PbGeTe$_{4}$ (I422, tetragonal) ((001)-plane biaxial strain: -0.5%) was studied in r2SCAN meta-GGA, where its frequency of the lowest Γ-point optical mode (negative values denote imaginary frequencies) equals -112.1 cm-1.
Within DFT (PBEsol), Ni$_{3}$Pd (Pm$\bar{3}$m, cubic) (constrained to the Ni$_{3}$Fe lattice) is found to have a frequency of the lowest Γ-point optical mode (negative values denote imaginary frequencies) of 202.5 cm-1.
lutetium(III) selenide (P2$_{1}$/m, monoclinic) was studied in r2SCAN meta-GGA, where its frequency of the lowest Γ-point optical mode (negative values denote imaginary frequencies) equals 53.12 cm-1.
orthorhombic Ba₂Zn₄AlGaIn₂ (Amm2) was studied in r2SCAN meta-GGA, where its frequency of the lowest Γ-point optical mode (negative values denote imaginary frequencies) equals 43.21 cm-1.